First-principles data

a free-standing (100) film of 10 cation layers cut from tetragonal (P42/nmc) ZrO2, indexed on a 3.6 × 3.6 × 5.2 Å cell, bare; one-shot HSE06 on r2SCAN+rVV10 orbitals and geometries (remark: not checked against measurements); total energy of the corresponding bulk phase relative to the bulk m-phase (P21/c) 96.6 meV per cation
a free-standing (110) film of 6 cation layers cut from tetragonal (P42/nmc) Hf0.5Zr0.5O2, indexed on a 3.6 × 3.6 × 5.2 Å cell, Hf and Zr in alternate planes, with 1 HCl taken up on each face per 26 Å² cell; PBEsol on r2SCAN+rVV10 geometries (remark: not checked against measurements); total energy of the corresponding bulk phase relative to the bulk m-phase (P21/c) 106.6 meV per cation
free-standing HfO2 slab (parent phase: tetragonal P42/nmc, orientation: (110), cation layers: 6), 2 oxygen per 26 Å² of each face exchanged for 2 fluorine apiece, indices for lattice parameters 3.6, 3.6 and 5.2 Å; one-shot HSE06 on r2SCAN+rVV10 orbitals and geometries (remark: not checked against measurements); total energy of the corresponding bulk phase relative to the bulk m-phase (P21/c) 155.5 meV per cation